[Ca(H$_{2}$O)$_{9}$]²⁺(aq) + Br⁻(aq) ⇌ [CaBr(H$_{2}$O)$_{6}$]⁺(aq) + 3 H$_{2}$O was studied in r2SCAN-D4/SMD//B3LYP-D4 with no outer waters (remark: the same calculation in ωB97M-V/SMD missed its lab check; the method's mean absolute error on like measurements is 10.1 log units), where its log K for binding at 25 °C equals 5.6.
the aqueous equilibrium [V(H2O)6]³⁺ + C6H5O7³⁻ ⇌ [V(C6H5O7)(H2O)3] + 3 H2O (ligand, in any protonation state: citrate) was studied in r2SCAN-D4/SMD//B3LYP-D4 with 12 explicit outer waters (remark: the same calculation in ωB97M-V/SMD missed its lab check; the method's mean absolute error on like measurements is 2.9 log units), where its log K for binding at 25 °C equals 18.1.
the aqueous equilibrium [Sc(H2O)7]³⁺ + Br⁻ ⇌ [ScBr(H2O)5]²⁺ + 2 H2O was studied in ωB97M-V/SMD//B3LYP-D4 with 12 explicit outer waters (remark: this method missed its lab check; the method's mean absolute error on like measurements is 2.5 log units; a species may have a lower form), where its log K for binding at 25 °C equals 0.3 and its standard Gibbs free energy of reaction at 25 °C equals -1.7 kJ mol⁻¹.
[Cu(C$_{2}$H$_{8}$N$_{2}$)$_{2}$(H$_{2}$O)]²⁺(aq) + C$_{2}$H$_{8}$N$_{2}$(aq) ⇌ [Cu(C$_{2}$H$_{8}$N$_{2}$)$_{3}$]²⁺(aq) + H$_{2}$O (ligand, in any protonation state: ethylenediamine) was studied in ωB97M-V/SMD//B3LYP-D4 with 12 explicit outer waters (remark: this method missed its lab check; the method's mean absolute error on like measurements is 2.5 log units; a structure keeps a stray imaginary mode), where its log K for binding at 25 °C equals 0.9 and its standard Gibbs free energy of reaction at 25 °C equals -4.9 kJ mol⁻¹.
the reaction [VO(H$_{2}$O)$_{5}$]²⁺ + H$_{2}$PO$_{4}$⁻ ⇌ [VO(H$_{2}$PO$_{4}$)(H$_{2}$O)$_{4}$]⁺ + H$_{2}$O in aqueous solution (ligand, in any protonation state: phosphate) was studied in PBE0-D3(BJ)/SMD//B3LYP-D4 with no outer waters (remark: the same calculation in ωB97M-V/SMD missed its lab check; the method's mean absolute error on like measurements is 10.0 log units), where its log K for binding at 25 °C equals 9.9.
Within ωB97M-V/SMD//B3LYP-D4 with no outer waters, the ligand exchange reaction [Rh(H$_{2}$O)$_{6}$]³⁺ + C$_{2}$H$_{3}$O$_{2}$⁻ → [Rh(C$_{2}$H$_{3}$O$_{2}$)(H$_{2}$O)$_{5}$]²⁺ + H$_{2}$O in water (ligand, in any protonation state: acetate) (remark: this method missed its lab check; the method's mean absolute error on like measurements is 9.3 log units) is found to have a log K for binding at 25 °C of 17.4 and a standard Gibbs free energy of reaction at 25 °C of -99.5 kJ mol⁻¹.
Within DLPNO-CCSD(T)/CBS//B3LYP-D4 plus ωB97M-V/SMD solvation with no outer waters, the aqueous equilibrium [Co(C2H3O2)(H2O)5]²⁺ + C2H3O2⁻ ⇌ [Co(C2H3O2)2(H2O)4]⁺ + H2O (ligand, in any protonation state: acetate) (remark: the same calculation in ωB97M-V/SMD missed its lab check; the method's mean absolute error on like measurements is 9.5 log units) is found to have a log K for binding at 25 °C of 13.3.
Within PBE0-D3(BJ)/SMD//B3LYP-D4 with no outer waters, the solution-phase equilibrium C$_{5}$H$_{10}$NO$_{2}$S⁻ + [Cu(H$_{2}$O)$_{6}$]²⁺ ⇌ [Cu(C$_{5}$H$_{10}$NO$_{2}$S)(H$_{2}$O)$_{3}$]⁺ + 3 H$_{2}$O (solvent: water) (ligand, in any protonation state: L-methioninate) (remark: the same calculation in ωB97M-V/SMD missed its lab check; the method's mean absolute error on like measurements is 10.0 log units) is found to have a log K for binding at 25 °C of 22.7.
Within PBE0-D3(BJ)/SMD//B3LYP-D4 with no outer waters, the aqueous equilibrium [Sn(C2H8NO)(OH)(H2O)3]²⁺ + C2H7NO ⇌ [Sn(C2H8NO)2(OH)2]²⁺ + 2 H2O (ligand, in any protonation state: ethanolamine) (remark: the same calculation in ωB97M-V/SMD missed its lab check; the method's mean absolute error on like measurements is 10.0 log units) is found to have a log K for binding at 25 °C of 7.6.
the reaction [Ga(C$_{2}$H$_{4}$NO$_{2}$)$_{2}$(H$_{2}$O)$_{2}$]⁺ + C$_{2}$H$_{4}$NO$_{2}$⁻ ⇌ [Ga(C$_{2}$H$_{4}$NO$_{2}$)$_{3}$] + 2 H$_{2}$O in aqueous solution (ligand, in any protonation state: glycinate) was studied in r2SCAN-D4/SMD//B3LYP-D4 with 12 explicit outer waters (remark: the same calculation in ωB97M-V/SMD missed its lab check; the method's mean absolute error on like measurements is 2.9 log units), where its log K for binding at 25 °C equals 7.8.
Within PBE0-D3(BJ)/SMD//B3LYP-D4 with 12 explicit outer waters, the solution equilibrium [Fe(H$_{2}$O)$_{6}$]^3+ + C$_{6}$H$_{18}$N$_{4}$ <=> [Fe(C$_{6}$H$_{19}$N$_{4}$)(OH)(H$_{2}$O)$_{2}$]^3+ + 3 H$_{2}$O with water as the solvent (ligand, in any protonation state: triethylenetetramine) (remark: the same calculation in ωB97M-V/SMD missed its lab check; the method's mean absolute error on like measurements is 3.3 log units) is found to have a log K for binding at 25 °C of 23.1.